Calculated properties

Q: What does r2SCAN ΔSCF on r2SCAN+rVV10 geometries give for a surface Ge atom (bonded to 3 Ge, and to O of the adsorbate; 0.5 Å below the adsorbate-free surface's top heavy atom) beside the adsorbed product of the step MoO2Cl* → MoO2* + Cl* (earlier: MoO2Cl2 dissociates at its bond to Cl) on p(2×2) asymmetric-dimer reconstruction of clean Ge(100) (adsorbate coverage of 0.78 per nm²) (remark: its lab check passed, but had no case like this; a 3p hole stands in for the 3d one; the product may have lower forms)?
A: The Ge 3d5/2 BE (vs. E_vac of the adsorbate-free surface, one-point calibration to experiment) is 34.19 eV, the Ge 3d5/2 relative binding energy (substrate line set to zero) is 0.39 eV, the ΔBE_initial(Ge 3d5/2) vs. substrate peak is 0.21 eV and the ΔBE_final(Ge 3d5/2) vs. substrate peak is 0.18 eV.

Q: What does ωB97M-V/SMD//B3LYP-D4 give for the wet-etch reaction in which aqueous NH2O⁻ breaks the Si-Si bond of silicon modeled as a SiH2(OH)-SiH3 cluster (3 added explicit waters, c(etchant) = 1 mol/L, along the associative path) (remark: this method missed its lab check)?
A: The Δ‡G at 25 °C (greatest increase from the reactants or any preceding local minimum) is 27.2 kJ mol⁻¹ and the log10 of the per-bond transition state theory rate in s⁻¹ at 25 °C in 1 M etchant is 8.0.

Q: What does harmonic transition-state theory on optB88-vdW//rev-vdW-DF2 give for the reaction Al(iPr-amd)Cl* → Al(iPr-amd)* + Cl* on Al/Cu-terminated θ-CuAl2(101) (iPr-amd: N,N'-diisopropylacetamidinate) (remark: the same calculation in rev-vdW-DF2 missed its lab check on barriers)?
A: The log10(kf/s⁻¹) at 200 °C is 10.3, the log10(kf/s⁻¹) at 300 °C is 11.1, the log10(kf/s⁻¹) at 400 °C is 11.6 and the 300 °C reverse rate constant per site at unit coverages, log10(k/s⁻¹) is 13.1.

Task: estimate the r2SCAN + harmonic transition-state theory result for P_i diffusion in titanium(IV) carbide (space group Fm-3m) (P replacing C at rest, the C atom kicked out, gas reference P2 at 1 bar, dilute, no compounds formed) (remark: not checked against measurements; the lowest interstitial has a host atom off its site, which may take a high barrier to reach; in the undisturbed crystal it would dissolve less, bind to vacancies more strongly and perhaps move faster; a lower path may have been missed; reaching this path from the most stable site may cost more).
Answer: log₁₀ of the permeability Φ (atoms m⁻¹ s⁻¹) at 100 °C -72.7, log₁₀ of the permeability Φ (atoms m⁻¹ s⁻¹) at 400 °C -32.4 and log₁₀ of the permeability Φ (atoms m⁻¹ s⁻¹) at 800 °C -13.7

Task: estimate the r2SCAN on HSE06 geometries result for a Li_i-Al_Hf pair in monoclinic hafnium dioxide (charge +1, spin 1/2, about C1 symmetry, nucleus: Hf with 7 O at 2.06 to 2.21 Å, 3.19 Å from the atom with the most spin) (remark: the isotropic part lacks core polarization).
Answer: Hf-177 isotropic HFCC -8.73 MHz and axial part (A∥ − A_iso)/2 of the ¹⁷⁷Hf hyperfine tensor -0.42 MHz

Q: What does r2SCAN+rVV10//rev-vdW-DF2 give for the reaction Ru(EtCp)(dmpd)* + O* → Ru(EtCp)* + CH3C(CH2)CHC(CH3)CH2O* on Ru(10-11) (dmpd: 2,4-dimethylpentadienyl) (remark: the same calculation in rev-vdW-DF2 missed its lab check; only an estimate, as no saddle converged)?
A: The activation energy Ea (reference: reactants adsorbed separately) is 0.61 eV.

Q: What does HSE06 hybrid DFT give for a N_i-Y_Al pair in wurtzite aluminium nitride (lowest formation energy configuration for each q) (remark: not checked against measurements)?
A: The E(+/0) - E_VBM is 1.81 eV, the pressure coefficient of the energy separation from the VBM up to the (+1/0) level is -6 meV/GPa and the pressure derivative of the (+1/0) level depth below the conduction-band minimum is 50 meV/GPa.

Task: estimate the DD-r2SCAN result for a H_i-Al_C pair in cubic diamond (carbon) (spin state with total moment 0 μB for defect charge 0 and 1 μB for defect charge -1) (remark: the pair isn't bound at some charges; from an extrapolated curve; such values missed their lab check).
Answer: E_rel (q = -1, from the q = 0 geometry) 2.96 eV

Task: estimate the r2SCAN + T-matrix and Boltzmann transport result for the Hf_Ga defect in IGZO (space group R3m) (ordered model, q = +1, n_def = 1×10²⁰ cm⁻³, without phonon-carrier scattering) (remark: this method missed its lab check on dopants that give free carriers; the defect's scattering is probably a little low; the real, disordered material conducts heat much less well).
Answer: mean phonon-defect scattering rate τ⁻¹ at 4 THz from the force-constant perturbation VK alone 21 ns⁻¹

Q: What does RPBE on r2SCAN geometries give for Be at an Ti site in a-Ru50Ti50 (averaged over sites) (remark: not checked against measurements; a learned potential made the glass; only 1 site gave a value; sites were chosen for an easy hop of the host's atom)?
A: The binding energy of the solute–V_Ti pair at neighbouring sites (positive = bound) is 0.23 eV and the Em into a neighbouring V_Ti is 0.85 eV.

Q: What does rev-vdW-DF2 give for the band of the scissor of GeH2 bonded to two Ge (mixed with the scissor of GeH2 bonded to Ge; one mode per cell) at the reacting site after the step Ge2H6(g) → Ge2H5* + H* (at the two atoms of one dimer (bare Ge and bare Ge)) on clean Si(001)-2×1 (2.4 nm² cell) (remark: not checked against measurements; the product may have lower forms)?
A: The IR intensity per cell from the dynamic dipole normal to the surface is 41 km/mol.

Task: estimate the rev-vdW-DF2 result for an individual nickel atom on a bare (0001)-oriented alpha-Al2O3 substrate (remark: the same calculation in r2SCAN+rVV10 missed its lab check on metal adatoms; the program warned about an electronic state; functionals disagree on its spin).
Answer: atomic adsorption energy with respect to the isolated atom (negative means binding) -1.794 eV

Task: estimate the rev-vdW-DF2 on r2SCAN+rVV10 geometries result for single Ru atom on freestanding 1T-SnS2 monolayer with one S vacancy in the top S layer (remark: not checked against measurements; a lower state that displaces an atom of the sheet isn't counted).
Answer: energy barrier for passing through the monolayer from its lowest-energy site 2.38 eV

Q: What does r2SCAN-D4/SMD//B3LYP-D4 give for H3O⁺-assisted hydrolysis of In(OH)2(H2O)–AsH2 (a cluster mimicking InAs) at the In–As bond in water (reactants plus 2 explicit H2O, etchant conc. 1 M, hydrolysis route) (remark: this method missed its lab check; includes the metal's uptake of water; the metal may hold too few waters)?
A: The relative Gibbs energy of the pre-reactive complex (25 °C, separated reactants as zero) is -52.9 kJ mol⁻¹, the G(TS1) − G(separated reactants), 3 H transfers, 25 °C is 38.0 kJ mol⁻¹, the ΔG(separated reactants → intermediate) at 25 °C (bond intact, no new groups on the metal other than aqua ligands) is -3.4 kJ mol⁻¹, the Gibbs energy at 25 °C of the second transition state, where the indium–arsenic bond breaks, referenced to infinitely separated reactants is 15.0 kJ mol⁻¹ and the Gibbs free energy of the product complex relative to the separated reactants at 25 °C is -1.6 kJ mol⁻¹.

Task: estimate the r2SCAN meta-GGA result for a Ga atom (bonded to 4 O; 3.83 Å from the defect) at an O vacancy (charge +2; the missing O was bonded to 1 Ga and 3 Zn; nearest metals Ga at 2.2 Å, Zn at 2.7 Å, Zn at 2.8 Å, Zn at 2.8 Å and Zn at 3.1 Å) in a-GaZnO (Ga:Zn = 1:1) (remark: such values missed their lab check; a learned potential made the glass; includes a lasting rearrangement of the glass).
Answer: ⁷¹Ga C_Q 18.6 MHz and quadrupole asymmetry parameter η 0.14

Task: estimate the r2SCAN meta-GGA result for an O atom (bonded to 3 In and 1 Ga; 3.44 Å from the defect) at an O vacancy (charge +2; the missing O was bonded to 3 In and 1 Ga; nearest metals In at 2.1 Å, Ga at 2.4 Å, In at 2.5 Å, In at 2.7 Å and Ga at 3.3 Å) in a-InGaO (In:Ga = 3:1) (remark: not checked against measurements; a learned potential made the glass; without the cell's charged background, about 0.2 eV higher per unit of positive charge; with the core hole its sign may differ).
Answer: ΔEB(O 1s, initial state) with respect to the pristine-film O average 0.31 eV and O 1s binding energy shift in the initial-state approximation, relative to the same atom without the defect 0.17 eV

Task: estimate the r2SCAN meta-GGA result for Li migration by the interstitial mechanism in Ti2AlN (space group P63/mmc) (remark: a structure wasn't relaxed in its final electronic state).
Answer: Bader charge of Li in the lowest-energy configuration 0.76 e, m_Li, lowest-energy state 0 Bohr magnetons, defect relaxation volume in the ground state 8.3 Å^3, shortest Li-Al distance in the lowest-energy state 2.15 Å and shortest Li-Ti distance in the lowest-energy state 2.79 Å

Task: estimate the LAK on r2SCAN geometries result for an O atom (bonded to 2 In and 1 Ga; 3.47 Å from the defect) at an O vacancy holding one H (charge +1; as H on metal; the missing O was bonded to 1 In and 2 Ga; nearest metals In at 1.6 Å, Ga at 1.9 Å, Ga at 3.2 Å, In at 3.2 Å and Ga at 3.3 Å) in a-InGaO (In:Ga = 2:1) (remark: such values missed their lab check; a learned potential made the glass; includes a lasting rearrangement of the glass).
Answer: ¹⁷O quadrupole coupling constant (C_Q) 4.85 MHz

Task: estimate the GGA-PBEsol result for a single Ta adatom on 3% biaxially tensile-strained Cu(110) (remark: not checked against measurements; the adatom is metastable, as it's lower once it enters or rearranges the surface).
Answer: hopping diffusion barrier along the second easiest direction 1.958 eV and surface exchange barrier 0.074 eV

Task: estimate the r2SCAN meta-GGA result for the Mn_N defect in Ta4N5 (space group I4/m) (energetically preferred site among the inequivalent ones) (remark: not checked against measurements).
Answer: Mn impurity formation energy, referenced to bulk Mn and N2 2.97 eV

Q: What does r2SCAN meta-GGA give for the F_i defect in fluorite calcium difluoride (spin state with total moment 1 μB for defect charge 0 and 0 μB for defect charge -1) (remark: such barriers missed their lab check, and real ones can be far lower)?
A: The classical thermal barrier for electron capture from the 1D configuration-coordinate model, starting charge state 0 is 1.65 eV.

Task: estimate the HSE06 hybrid DFT result for the Nb_Al defect in cubic aluminum monophosphide.
Answer: spectral width of the emission at T = 300 K (e⁻ capture, initial q = +1) 0.25 eV

Q: What does GGA-PBEsol give for brittle cleavage along a (0001) sheet of Bi solutes occupying Co lattice sites in cobalt metal (space group P6_3/mmc) (Bi coverage 4.78 atoms nm⁻² or 1 per 4 primitive 1×1 cells of the plane, no net cell charge, cut through a 1.98 Å interlayer gap, Bi embedded in the bulk before separation)?
A: The Bader charge on Bi is 0.32 e, the shortest Bi-Co interatomic distance is 2.457 Å, the local magnetic moment on Bi is 0.06 Bohr magnetons and the dilation normal to the plane of the sheet is 0.32 Å.

Q: What does RPBE on rescaled r2SCAN geometries give for a free-standing 0.92 nm thick (100) film of Mo3Si (space group Pm-3n) (7 atomic layers, both faces Mo/Si-terminated, 300 K, current along the less conductive in-plane <100> axis) (remark: not checked against measurements)?
A: The ballistic conductance per unit width is 8.45 G₀/nm, the area-normalized ballistic conductance is 0.709 ×10¹⁵ S/m², the ballistic G/A as a fraction of the bulk value is 0.882 and the conductivity ratio σ/σ_bulk assuming equal, constant relaxation times is 0.579.